zinc-blende GaN doped with 18.8% Mg on the cation sublattice and compensated by 6.25% vacancies on the N sublattice, stress-free, one quasi-random Ga39Mg9N45 cell by r2SCAN+rVV10 => average QTAIM atomic charge of Ga 1.61 e, average QTAIM atomic charge of Mg 1.67 e, average QTAIM atomic charge of N -1.73 e
Be and Si co-doped wurtzite GaN (4.17% and 4.17% of cation sites, respectively), stress-free, one quasi-random Ga44Be2Si2N48 cell by r2SCAN+rVV10 => average QTAIM atomic charge of Ga 1.67 e, average QTAIM atomic charge of Be 1.73 e, average QTAIM atomic charge of Si 3.14 e, average QTAIM atomic charge of N -1.73 e
(Zn, Sn) co-doped layered hexagonal GaN with 8.33% Zn and 8.33% Sn on the cation sites, layers held flat, stress-free, one quasi-random Ga40Zn4Sn4N48 cell by r2SCAN+rVV10 => average QTAIM atomic charge of Ga 1.70 e, average QTAIM atomic charge of Zn 1.14 e, average QTAIM atomic charge of Sn 2.16 e, average QTAIM atomic charge of N -1.69 e